compound	space group	system	functional	remark	smallest In-N bond distance in the core region [Å]	max. In-N bond length (dislocation core) [Å]	length of the most compressed or shortest In-In bond at the core [Å]	maximum In–In bond length at the dislocation core [Å]	N-N bond length at the dislocation core [Å]
InN	P63mc	threading screw (c-type) dislocation, Burgers vector [0001], line along [0001], lowest core structure found, dipole array with cores 20 Å apart	DFT-r2SCAN	not checked against measurements; the cell has little or no gap, so it may not be converged	2.12	2.48	2.71	2.76	1.18